Calculated properties

[r2SCAN] orthorhombic hafnium oxide (HfO2) in Pca21, no. 29, B interstitial, in the lowest form on its migration path (remark: a rival form or path lies close; not checked against measurements): lowest principal value of the force dipole tensor at defect charge q = +3, Fermi level at the top of the valence band (positive when it dilates the crystal) = 1.8 eV, middle eigenvalue of the elastic dipole tensor, charge state +3, EF at the valence band maximum (positive for lattice expansion) = 14.3 eV, elastic dipole tensor, max. principal value (q = +3, EF at VBM, > 0 for expansion) = 19.4 eV
[DD-r²SCAN] diamond cubic Si, complex of a lattice vacancy and a C substitutional, in the lowest form on its migration path (remark: a rival form or path lies close; the same calculation in r2SCAN missed its lab check): lowest principal value of the force dipole tensor at defect charge q = 0 (positive when it dilates the crystal) = -32.1 eV, second-largest principal component of the elastic dipole tensor for charge state 0 (positive if the defect expands the lattice) = -16.3 eV, maximum eigenvalue of the elastic dipole tensor Pij for q = 0 (positive = expansive) = -4.5 eV
[r2SCAN] wurtzite AlN in P63mc, interstitial Al, in its lowest form at each charge (remark: not checked against measurements): lowest principal value of the force dipole tensor at defect charge q = +3, Fermi level at the top of the valence band (positive when it dilates the crystal) = 3.3 eV, middle eigenvalue of the elastic dipole tensor, charge state +3, EF at the valence band maximum (positive for lattice expansion) = 5.4 eV, elastic dipole tensor, max. principal value (q = +3, EF at VBM, > 0 for expansion) = 28.1 eV
[DD-r²SCAN] zincite (ZnO), Mn dopant on a Zn site, in its lowest form at each charge (remark: not checked against measurements): lowest principal value of the force dipole tensor at defect charge q = +1, Fermi level at the top of the valence band (positive when it dilates the crystal) = -0.1 eV, middle eigenvalue of the elastic dipole tensor, charge state +1, EF at the valence band maximum (positive for lattice expansion) = 4.0 eV, elastic dipole tensor, max. principal value (q = +1, EF at VBM, > 0 for expansion) = 4.0 eV
[HSE06] diamond-cubic Ge in Fd-3m, no. 227, Ti substitutional, in its lowest form at each charge: lowest principal value of the force dipole tensor at defect charge q = -1, Fermi level at the top of the valence band (positive when it dilates the crystal) = 3.7 eV, middle eigenvalue of the elastic dipole tensor, charge state -1, EF at the valence band maximum (positive for lattice expansion) = 3.7 eV, elastic dipole tensor, max. principal value (q = -1, EF at VBM, > 0 for expansion) = 5.9 eV
[r2SCAN] 4H-SiC in P63mc, O on C's site next to interstitial H, in its lowest form at each charge (remark: not checked against measurements): lowest principal value of the force dipole tensor at defect charge q = -1, Fermi level at the top of the valence band (positive when it dilates the crystal) = -6.9 eV, middle eigenvalue of the elastic dipole tensor, charge state -1, EF at the valence band maximum (positive for lattice expansion) = 5.0 eV, elastic dipole tensor, max. principal value (q = -1, EF at VBM, > 0 for expansion) = 23.8 eV
[r2SCAN] α-Al2O3 in R-3c, Cu on Al's site, in its lowest form at each charge (remark: the supercell may bias an open shell's anisotropy; not checked against measurements): lowest principal value of the force dipole tensor at defect charge q = 0 (positive when it dilates the crystal) = 3.6 eV, second-largest principal component of the elastic dipole tensor for charge state 0 (positive if the defect expands the lattice) = 4.1 eV, maximum eigenvalue of the elastic dipole tensor Pij for q = 0 (positive = expansive) = 4.1 eV
[HSE06] rock-salt MgO, Os dopant on a Mg site, in its lowest form at each charge (remark: the supercell may bias an open shell's anisotropy; not checked against measurements): lowest principal value of the force dipole tensor at defect charge q = +2, Fermi level at the top of the valence band (positive when it dilates the crystal) = 4.7 eV, middle eigenvalue of the elastic dipole tensor, charge state +2, EF at the valence band maximum (positive for lattice expansion) = 5.7 eV, elastic dipole tensor, max. principal value (q = +2, EF at VBM, > 0 for expansion) = 5.7 eV
[r2SCAN] monoclinic indium gallium zinc oxide (InGaZnO4) in P2/m, no. 10, complex of an In vacancy and a Hf dopant on an In site, with its cations ordered, in its lowest form at each charge (remark: not checked against measurements): lowest principal value of the force dipole tensor at defect charge q = -2, Fermi level at the top of the valence band (positive when it dilates the crystal) = -4.1 eV, middle eigenvalue of the elastic dipole tensor, charge state -2, EF at the valence band maximum (positive for lattice expansion) = -1.5 eV, elastic dipole tensor, max. principal value (q = -2, EF at VBM, > 0 for expansion) = -0.4 eV
[r2SCAN] Ta in Im-3m, Al on Ta's site next to a vacancy of Ta, in the lowest form on its migration path (remark: a rival form or path lies close; the same calculation in PBEsol missed its lab check): algebraically smallest eigenvalue of Pij, the elastic dipole tensor (positive if the crystal expands) = -14.1 eV, median of the three elastic dipole tensor eigenvalues (positive when the crystal tends to expand) = -14.1 eV, highest principal component of the elastic dipole tensor, P_max (positive for expansion of the host) = -12.5 eV
[HSE06] α-quartz SiO2 in P3221, no. 154, N interstitial, in its lowest form at each charge (remark: not checked against measurements): lowest principal value of the force dipole tensor at defect charge q = +1, Fermi level at the top of the valence band (positive when it dilates the crystal) = -0.1 eV, middle eigenvalue of the elastic dipole tensor, charge state +1, EF at the valence band maximum (positive for lattice expansion) = 2.0 eV, elastic dipole tensor, max. principal value (q = +1, EF at VBM, > 0 for expansion) = 3.2 eV
[HSE06] wurtzite GaN, N on the Ga site, in its lowest form at each charge (remark: not checked against measurements): lowest principal value of the force dipole tensor at defect charge q = 0 (positive when it dilates the crystal) = -15.4 eV, second-largest principal component of the elastic dipole tensor for charge state 0 (positive if the defect expands the lattice) = -15.4 eV, maximum eigenvalue of the elastic dipole tensor Pij for q = 0 (positive = expansive) = 7.4 eV
[r2SCAN] monoclinic hafnium zirconium oxide (HfZrO4) in Pc, no. 7, complex of a C dopant on an O site and an Al dopant on a Hf site, an ordered alloy, in its lowest form at each charge (remark: the supercell may bias an open shell's anisotropy; not checked against measurements): lowest principal value of the force dipole tensor at defect charge q = 0 (positive when it dilates the crystal) = 0.3 eV, second-largest principal component of the elastic dipole tensor for charge state 0 (positive if the defect expands the lattice) = 7.0 eV, maximum eigenvalue of the elastic dipole tensor Pij for q = 0 (positive = expansive) = 11.9 eV
[r2SCAN] L12 Al3Sc, Rh dopant on an Al site (remark: not checked against measurements): algebraically smallest eigenvalue of Pij, the elastic dipole tensor (positive if the crystal expands) = -3.1 eV, median of the three elastic dipole tensor eigenvalues (positive when the crystal tends to expand) = -0.9 eV, highest principal component of the elastic dipole tensor, P_max (positive for expansion of the host) = -0.9 eV
[r2SCAN] beta-Si3N4, complex of the O interstitial and a Si vacancy, in its lowest form at each charge (remark: the supercell may bias an open shell's anisotropy; not checked against measurements): lowest principal value of the force dipole tensor at defect charge q = -3, Fermi level at the top of the valence band (positive when it dilates the crystal) = 7.0 eV, middle eigenvalue of the elastic dipole tensor, charge state -3, EF at the valence band maximum (positive for lattice expansion) = 13.5 eV, elastic dipole tensor, max. principal value (q = -3, EF at VBM, > 0 for expansion) = 17.5 eV
[r2SCAN] rutile SnO2 in P42/mnm, no. 136, N dopant on an O site, in its lowest form at each charge (remark: the supercell may bias an open shell's anisotropy; not checked against measurements): lowest principal value of the force dipole tensor at defect charge q = 0 (positive when it dilates the crystal) = 2.4 eV, second-largest principal component of the elastic dipole tensor for charge state 0 (positive if the defect expands the lattice) = 4.0 eV, maximum eigenvalue of the elastic dipole tensor Pij for q = 0 (positive = expansive) = 5.0 eV
[PBEsol] c-BAs, O interstitial, in the lowest form on its migration path (remark: not checked against measurements): lowest principal value of the force dipole tensor at defect charge q = 0 (positive when it dilates the crystal) = 2.6 eV, second-largest principal component of the elastic dipole tensor for charge state 0 (positive if the defect expands the lattice) = 3.8 eV, maximum eigenvalue of the elastic dipole tensor Pij for q = 0 (positive = expansive) = 25.0 eV
[DD-r²SCAN] beta-Ga2O3, complex of an O vacancy and a F dopant on an O site, in its lowest form at each charge (remark: the pair may not be bound; not checked against measurements): lowest principal value of the force dipole tensor at defect charge q = +3, Fermi level at the top of the valence band (positive when it dilates the crystal) = 0.5 eV, middle eigenvalue of the elastic dipole tensor, charge state +3, EF at the valence band maximum (positive for lattice expansion) = 4.4 eV, elastic dipole tensor, max. principal value (q = +3, EF at VBM, > 0 for expansion) = 13.8 eV
[DD-r²SCAN] monoclinic ZrO2 in P21/c, Ti on Zr's site next to a vacancy of Zr, in its lowest form at each charge (remark: not checked against measurements): lowest principal value of the force dipole tensor at defect charge q = -4, Fermi level at the top of the valence band (positive when it dilates the crystal) = -1.3 eV, middle eigenvalue of the elastic dipole tensor, charge state -4, EF at the valence band maximum (positive for lattice expansion) = 4.6 eV, elastic dipole tensor, max. principal value (q = -4, EF at VBM, > 0 for expansion) = 20.7 eV
[HSE06] cubic C in Fd-3m, no. 227, complex of a B substitutional and a B substitutional, in its lowest form at each charge: lowest principal value of the force dipole tensor at defect charge q = 0 (positive when it dilates the crystal) = 7.5 eV, second-largest principal component of the elastic dipole tensor for charge state 0 (positive if the defect expands the lattice) = 15.3 eV, maximum eigenvalue of the elastic dipole tensor Pij for q = 0 (positive = expansive) = 15.3 eV
[r2SCAN] bixbyite In2O3 in Ia-3, no. 206, As dopant on an In site, in its lowest form at each charge (remark: not checked against measurements): lowest principal value of the force dipole tensor at defect charge q = +2, Fermi level at the top of the valence band (positive when it dilates the crystal) = -11.1 eV, middle eigenvalue of the elastic dipole tensor, charge state +2, EF at the valence band maximum (positive for lattice expansion) = -11.1 eV, elastic dipole tensor, max. principal value (q = +2, EF at VBM, > 0 for expansion) = -4.5 eV
[RPBE] hcp Co in P63/mmc, no. 194, Ti substitutional (remark: this method missed its lab check): algebraically smallest eigenvalue of Pij, the elastic dipole tensor (positive if the crystal expands) = 4.2 eV, median of the three elastic dipole tensor eigenvalues (positive when the crystal tends to expand) = 4.2 eV, highest principal component of the elastic dipole tensor, P_max (positive for expansion of the host) = 4.9 eV
[r2SCAN] BN in F-43m, interstitial H, in its lowest form at each charge (remark: not checked against measurements): lowest principal value of the force dipole tensor at defect charge q = -1, Fermi level at the top of the valence band (positive when it dilates the crystal) = 10.2 eV, middle eigenvalue of the elastic dipole tensor, charge state -1, EF at the valence band maximum (positive for lattice expansion) = 10.2 eV, elastic dipole tensor, max. principal value (q = -1, EF at VBM, > 0 for expansion) = 13.5 eV
[r2SCAN] zinc-blende GaAs in F-43m, Al on Ga's site next to a vacancy of Ga, in the lowest form on its migration path (remark: a rival form or path lies close; this method missed its lab check): lowest principal value of the force dipole tensor at defect charge q = -3, Fermi level at the top of the valence band (positive when it dilates the crystal) = -6.0 eV, middle eigenvalue of the elastic dipole tensor, charge state -3, EF at the valence band maximum (positive for lattice expansion) = -5.9 eV, elastic dipole tensor, max. principal value (q = -3, EF at VBM, > 0 for expansion) = -5.8 eV
[r2SCAN] tetragonal HfSiO4 in I41/amd, no. 141, Si on the Hf site, in its lowest form at each charge (remark: the supercell may bias an open shell's anisotropy; not checked against measurements): lowest principal value of the force dipole tensor at defect charge q = -1, Fermi level at the top of the valence band (positive when it dilates the crystal) = -0.7 eV, middle eigenvalue of the elastic dipole tensor, charge state -1, EF at the valence band maximum (positive for lattice expansion) = 4.0 eV, elastic dipole tensor, max. principal value (q = -1, EF at VBM, > 0 for expansion) = 8.7 eV
[DD-r²SCAN] zinc-blende GaP, complex of the H interstitial and a P vacancy, in its lowest form at each charge (remark: not checked against measurements): lowest principal value of the force dipole tensor at defect charge q = 0 (positive when it dilates the crystal) = -13.1 eV, second-largest principal component of the elastic dipole tensor for charge state 0 (positive if the defect expands the lattice) = -9.9 eV, maximum eigenvalue of the elastic dipole tensor Pij for q = 0 (positive = expansive) = 2.5 eV
[DD-r²SCAN] zinc-blende SiGe, Cr dopant on a Si site, an ordered alloy, in its lowest form at each charge (remark: not checked against measurements): lowest principal value of the force dipole tensor at defect charge q = -1, Fermi level at the top of the valence band (positive when it dilates the crystal) = -0.5 eV, middle eigenvalue of the elastic dipole tensor, charge state -1, EF at the valence band maximum (positive for lattice expansion) = 0.3 eV, elastic dipole tensor, max. principal value (q = -1, EF at VBM, > 0 for expansion) = 8.5 eV